{"formula": "MgZnO2", "sg": "R-3m", "xc": "PBE", "energy relative to the Pmmn structure [meV/atom]": 2.24}
{"formula": "tantalum pentoxide", "sg": "#139", "xc": "MACE-MPA-0 (machine-learned potential)", "remark": "doubtful", "energy relative to the Pmmn structure [meV/atom]": 124.1}
{"formula": "TiNb", "sg": "#221", "xc": "LDA (VWN)", "remark": "doubtful: it includes the strain energy of another functional's geometry", "energy relative to the Pmmn structure [meV/atom]": -47.05}
{"formula": "NiSi", "sg": "F-43m", "xc": "PW91", "remark": "doubtful: it includes the strain energy of another functional's geometry", "energy relative to the Pmmn structure [meV/atom]": 634.0}
{"formula": "ordered Hf0.5Zr0.5O2", "sg": "#14", "xc": "WC", "remark": "doubtful: it includes the strain energy of another functional's geometry", "energy relative to the Pmmn structure [meV/atom]": 33.46}